oxygen-deficient Al-doped rutile TiO$_2$ (2 Ti-site Al and 1 O vacancy in 8 f.u.), lowest arrangement found, (110) film strained 50% of the way to the lattice of SnO2, space group P1, the ideal rutile cell's axes a ≤ b / PBEsol (remark: the same calculation in r2SCAN+rVV10 missed its lab check; functionals disagree on whether it's polar; the cell is polar, so this may be a frozen ferroelectric's response; its symmetry isn't settled; r2SCAN+rVV10 missed a lab check of how strain shifts anatase's soft mode; undoped rutile TiO2 comes out much too soft) / soft-mode frequency along a: 21 cm-1 / soft-mode frequency along b: 21 cm-1 / soft-mode frequency along c: 16 cm-1 / soft-mode share of the ionic permittivity along a: 0.70 / soft-mode share of the ionic permittivity along b: 0.71 / soft-mode share of the ionic permittivity along c: 0.12
Ruddlesden-Popper form of Sr$_3$Ti$_2$O$_7$, (001) film at +3% biaxial strain, space group Cmc21, the ideal Ruddlesden-Popper cell's axes a ≤ b / PBEsol (remark: the same calculation in r2SCAN+rVV10 missed its lab check; the cell is polar, so this may be a frozen ferroelectric's response; r2SCAN+rVV10 missed a lab check of how strain shifts anatase's soft mode) / soft-mode frequency along a: 137 cm-1 / soft-mode frequency along b: 137 cm-1 / soft-mode frequency along c: 190 cm-1 / soft-mode share of the ionic permittivity along a: 0.29 / soft-mode share of the ionic permittivity along b: 0.29 / soft-mode share of the ionic permittivity along c: 0.27
rutile TiO2 with 1 Y for Ti and 1 Cl for O in 8 formula units, lowest arrangement found, stress-free, space group Cm, the ideal rutile cell's axes a ≤ b / r2SCAN+rVV10 (remark: this method missed its lab check; the cell is polar, so this may be a frozen ferroelectric's response; its symmetry isn't settled; undoped rutile TiO2 comes out much too soft) / soft-mode frequency along a: 18 cm-1 / soft-mode frequency along b: 18 cm-1 / soft-mode frequency along c: 154 cm-1 / soft-mode share of the ionic permittivity along a: 0.11 / soft-mode share of the ionic permittivity along b: 0.11 / soft-mode share of the ionic permittivity along c: 0.13
oxygen-deficient Al-doped rutile TiO$_2$ (2 Ti-site Al and 1 O vacancy in 8 f.u.), lowest-energy config. found, (101) film, ε$_{biaxial}$ = +2%, SG P1, ideal rutile a, b, c axes / r2SCAN+rVV10 (remark: this method missed its lab check; the cell is polar, so this may be a frozen ferroelectric's response; r2SCAN+rVV10 missed a lab check of how strain shifts anatase's soft mode; undoped rutile TiO2 comes out much too soft) / soft-mode frequency along a: 250 cm-1 / soft-mode frequency along b: 253 cm-1 / soft-mode frequency along c: 131 cm-1 / soft-mode share of the ionic permittivity along a: 0.11 / soft-mode share of the ionic permittivity along b: 0.24 / soft-mode share of the ionic permittivity along c: 0.58
Al/Nb-substituted SrTiO$_3$ in the perovskite structure (1 Ti-site Al and 1 Ti-site Nb per 8 f.u.), lowest-energy ordering sampled, stress-free Pm structure, pseudocubic axes labeled so that a ≤ b ≤ c / PBEsol (remark: the same calculation in r2SCAN+rVV10 missed its lab check; the cell is polar, so this may be a frozen ferroelectric's response; omits the quantum motion that keeps real SrTiO3 non-polar) / soft-mode frequency along a: 100 cm-1 / soft-mode frequency along b: 99 cm-1 / soft-mode frequency along c: 65 cm-1 / soft-mode share of the ionic permittivity along a: 0.11 / soft-mode share of the ionic permittivity along b: 0.14 / soft-mode share of the ionic permittivity along c: 0.88
anatase TiO2 with 1 Ca for Ti and 1 O vacancy in 8 formula units, lowest arrangement found, stress-free, space group Cm, the ideal anatase cell's axes a ≤ b / r2SCAN+rVV10 (remark: this method missed its lab check; the anatase cell is probably only metastable; the cell is polar, so this may be a frozen ferroelectric's response) / soft-mode frequency along a: 119 cm-1 / soft-mode frequency along b: 102 cm-1 / soft-mode frequency along c: 335 cm-1 / soft-mode share of the ionic permittivity along a: 0.31 / soft-mode share of the ionic permittivity along b: 0.19 / soft-mode share of the ionic permittivity along c: 0.12
SrTiO$_3$ in the perovskite structure with 6 Y and 6 Al substituting for Sr and Ti, respectively, per 8 f.u., single SQS, zero stress, space group Pm, pseudocubic axes a ≤ b ≤ c / r2SCAN+rVV10 (remark: this method missed its lab check; omits the quantum motion that keeps real SrTiO3 non-polar) / soft-mode frequency along a: 198 cm-1 / soft-mode frequency along b: 213 cm-1 / soft-mode frequency along c: 213 cm-1 / soft-mode share of the ionic permittivity along a: 0.31 / soft-mode share of the ionic permittivity along b: 0.13 / soft-mode share of the ionic permittivity along c: 0.11
8-formula-unit anatase TiO$_2$ cell containing 1 substitutional Gd_Ti and 1 interstitial H_i, lowest-energy configuration found, zero stress, space group P1, axes of the ideal anatase cell with a ≤ b / LDA (remark: the same calculation in r2SCAN+rVV10 missed its lab check; the cell is polar, so this may be a frozen ferroelectric's response) / soft-mode frequency along a: 268 cm-1 / soft-mode frequency along b: 129 cm-1 / soft-mode frequency along c: 356 cm-1 / soft-mode share of the ionic permittivity along a: 0.35 / soft-mode share of the ionic permittivity along b: 0.20 / soft-mode share of the ionic permittivity along c: 0.29
perovskite SrHfO3 with 2 interstitial H and 1 Sr vacancy in 8 formula units, lowest arrangement found, stress-free, space group Pm, pseudocubic axes a ≤ b ≤ c / PBEsol (remark: the same calculation in r2SCAN+rVV10 missed its lab check) / soft-mode frequency along a: 81 cm-1 / soft-mode frequency along b: 174 cm-1 / soft-mode frequency along c: 214 cm-1 / soft-mode share of the ionic permittivity along a: 0.15 / soft-mode share of the ionic permittivity along b: 0.17 / soft-mode share of the ionic permittivity along c: 0.14
perovskite-type SrSnO$_3$, relaxed to zero stress, Pnma symmetry, referred to the pseudocubic cell with a ≤ b ≤ c / PBEsol (remark: the same calculation in r2SCAN+rVV10 missed its lab check) / soft-mode frequency along a: 120 cm-1 / soft-mode frequency along b: 151 cm-1 / soft-mode frequency along c: 151 cm-1 / soft-mode share of the ionic permittivity along a: 0.12 / soft-mode share of the ionic permittivity along b: 0.12 / soft-mode share of the ionic permittivity along c: 0.12
anatase TiO$_2$ with beryllium replacing 1 of the titanium atoms and 1 beryllium interstitial in every 16 formula units, lowest-energy configuration found, zero stress, space group P1, axes of the ideal anatase cell with a ≤ b / PBEsol (remark: the same calculation in r2SCAN+rVV10 missed its lab check; the cell is polar, so this may be a frozen ferroelectric's response) / soft-mode frequency along a: 244 cm-1 / soft-mode frequency along b: 228 cm-1 / soft-mode frequency along c: 326 cm-1 / soft-mode share of the ionic permittivity along a: 0.11 / soft-mode share of the ionic permittivity along b: 0.23 / soft-mode share of the ionic permittivity along c: 0.14
perovskite-type SrCeO$_3$, relaxed to zero stress, Pnma symmetry, referred to the pseudocubic cell with a ≤ b ≤ c / LDA (remark: the same calculation in r2SCAN+rVV10 missed its lab check) / soft-mode frequency along a: 76 cm-1 / soft-mode frequency along b: 139 cm-1 / soft-mode frequency along c: 139 cm-1 / soft-mode share of the ionic permittivity along a: 0.41 / soft-mode share of the ionic permittivity along b: 0.11 / soft-mode share of the ionic permittivity along c: 0.11
anatase (TiO$_2$)_8 containing 1 substitutional Zr at Ti positions, (001)-oriented film under 0% biaxial strain, space group P$\bar{4}$2m, axes of the ideal anatase cell with a ≤ b / PBEsol (remark: the same calculation in r2SCAN+rVV10 missed its lab check; r2SCAN+rVV10 missed a lab check of how strain shifts anatase's soft mode) / soft-mode frequency along a: 88 cm-1 / soft-mode frequency along b: 88 cm-1 / soft-mode frequency along c: 294 cm-1 / soft-mode share of the ionic permittivity along a: 0.36 / soft-mode share of the ionic permittivity along b: 0.36 / soft-mode share of the ionic permittivity along c: 0.46
Ruddlesden-Popper form of Sr$_5$Ti$_4$O$_{13}$, (001) film clamped to the lattice of SrVO3, space group Ccce, the ideal Ruddlesden-Popper cell's axes a ≤ b / PBEsol (remark: the same calculation in r2SCAN+rVV10 missed its lab check; r2SCAN+rVV10 missed a lab check of how strain shifts anatase's soft mode) / soft-mode frequency along a: 124 cm-1 / soft-mode frequency along b: 124 cm-1 / soft-mode frequency along c: 175 cm-1 / soft-mode share of the ionic permittivity along a: 0.28 / soft-mode share of the ionic permittivity along b: 0.28 / soft-mode share of the ionic permittivity along c: 0.73
rutile cell of 12 TiO$_2$ formula units in which 2 Zn and 4 Ta occupy Ti sites, lowest arrangement found, stress-free, space group Cmm2, the ideal rutile cell's axes a ≤ b / LDA (remark: the same calculation in r2SCAN+rVV10 missed its lab check; undoped rutile TiO2 comes out much too soft) / soft-mode frequency along a: 161 cm-1 / soft-mode frequency along b: 161 cm-1 / soft-mode frequency along c: 127 cm-1 / soft-mode share of the ionic permittivity along a: 0.51 / soft-mode share of the ionic permittivity along b: 0.51 / soft-mode share of the ionic permittivity along c: 0.10
a (001) superlattice of rock-salt MgO and BeO, 7 and 1 cation planes in turn, stress-free, space group P21, pseudocubic axes a ≤ b / r2SCAN+rVV10 (remark: this method missed its lab check; functionals give different space groups) / soft-mode frequency along a: 411 cm-1 / soft-mode frequency along b: 407 cm-1 / soft-mode frequency along c: 269 cm-1 / soft-mode share of the ionic permittivity along a: 0.62 / soft-mode share of the ionic permittivity along b: 0.65 / soft-mode share of the ionic permittivity along c: 0.11
rutile TiO2 with 1 Ga for Ti and 1 Sb for Ti in 8 formula units, lowest arrangement found, stress-free, space group Imm2, the ideal rutile cell's axes a ≤ b / r2SCAN+rVV10 (remark: this method missed its lab check; the cell is polar, so this may be a frozen ferroelectric's response; undoped rutile TiO2 comes out much too soft) / soft-mode frequency along a: 46 cm-1 / soft-mode frequency along b: 46 cm-1 / soft-mode frequency along c: 105 cm-1 / soft-mode share of the ionic permittivity along a: 0.23 / soft-mode share of the ionic permittivity along b: 0.23 / soft-mode share of the ionic permittivity along c: 0.69
anatase TiO2, (100) film at +1% biaxial strain, space group Imma, the ideal anatase cell's axes / LDA (remark: the same calculation in r2SCAN+rVV10 missed its lab check; r2SCAN+rVV10 missed a lab check of how strain shifts anatase's soft mode) / soft-mode frequency along a: 259 cm-1 / soft-mode frequency along b: 218 cm-1 / soft-mode frequency along c: 339 cm-1 / soft-mode share of the ionic permittivity along a: 0.71 / soft-mode share of the ionic permittivity along b: 0.83 / soft-mode share of the ionic permittivity along c: 1
rocksalt MgO with 1 Mg replaced by Be in a supercell of 16 formula units, biaxially strained (001) film, ε = +2%, Cm structure, pseudocubic axes a$_{pc}$ ≤ b$_{pc}$ / r2SCAN+rVV10 (remark: this method missed its lab check; r2SCAN+rVV10 missed a lab check of how strain shifts anatase's soft mode) / soft-mode frequency along a: 339 cm-1 / soft-mode frequency along b: 339 cm-1 / soft-mode frequency along c: 419 cm-1 / soft-mode share of the ionic permittivity along a: 0.17 / soft-mode share of the ionic permittivity along b: 0.17 / soft-mode share of the ionic permittivity along c: 0.11
perovskite SrTiO$_3$ with 4 Sr replaced by Ca in a supercell of 8 formula units, one quasi-random cell, (001) film clamped to the lattice of SrRuO3, space group Pm, pseudocubic axes a ≤ b / r2SCAN+rVV10 (remark: this method missed its lab check; the perovskite cell's tilts and polarity may come from its cation order; for one orientation of the dopants; the cell is polar, so this may be a frozen ferroelectric's response; r2SCAN+rVV10 missed a lab check of how strain shifts anatase's soft mode; omits the quantum motion that keeps real SrTiO3 non-polar) / soft-mode frequency along a: 184 cm-1 / soft-mode frequency along b: 60 cm-1 / soft-mode frequency along c: 101 cm-1 / soft-mode share of the ionic permittivity along a: 0.13 / soft-mode share of the ionic permittivity along b: 0.68 / soft-mode share of the ionic permittivity along c: 0.22
perovskite SrTiO3 with 1 La for Sr and 1 Al for Ti in 4 formula units, lowest arrangement found, (001) film at -3% biaxial strain, space group P2, pseudocubic axes a ≤ b / PBEsol (remark: the same calculation in r2SCAN+rVV10 missed its lab check; for one orientation of the dopants; r2SCAN+rVV10 missed a lab check of how strain shifts anatase's soft mode; omits the quantum motion that keeps real SrTiO3 non-polar) / soft-mode frequency along a: 188 cm-1 / soft-mode frequency along b: 155 cm-1 / soft-mode frequency along c: 100 cm-1 / soft-mode share of the ionic permittivity along a: 0.40 / soft-mode share of the ionic permittivity along b: 0.20 / soft-mode share of the ionic permittivity along c: 0.66
perovskite SrHfO$_3$ with 1 V_Sr + 1 V_O per 8 f.u., lowest-energy ordering sampled, stress-free Pm structure, pseudocubic axes labeled so that a ≤ b ≤ c / LDA (remark: the same calculation in r2SCAN+rVV10 missed its lab check) / soft-mode frequency along a: 229 cm-1 / soft-mode frequency along b: 245 cm-1 / soft-mode frequency along c: 197 cm-1 / soft-mode share of the ionic permittivity along a: 0.18 / soft-mode share of the ionic permittivity along b: 0.12 / soft-mode share of the ionic permittivity along c: 0.11
a (100) superlattice of anatase TiO2 and ZrO2, 1 and 1 cation planes in turn, stress-free, space group P21/m, the ideal anatase cell's axes / LDA (remark: the same calculation in r2SCAN+rVV10 missed its lab check) / soft-mode frequency along a: 161 cm-1 / soft-mode frequency along b: 50 cm-1 / soft-mode frequency along c: 283 cm-1 / soft-mode share of the ionic permittivity along a: 0.18 / soft-mode share of the ionic permittivity along b: 0.23 / soft-mode share of the ionic permittivity along c: 0.12
perovskite-type CaZrO$_3$, biaxially strained (110) film, ε = 0%, space group P$\bar{1}$, pseudo-cubic frame with a ≤ b / r2SCAN+rVV10 (remark: this method missed its lab check; r2SCAN+rVV10 missed a lab check of how strain shifts anatase's soft mode) / soft-mode frequency along a: 86 cm-1 / soft-mode frequency along b: 179 cm-1 / soft-mode frequency along c: 179 cm-1 / soft-mode share of the ionic permittivity along a: 0.65 / soft-mode share of the ionic permittivity along b: 0.14 / soft-mode share of the ionic permittivity along c: 0.14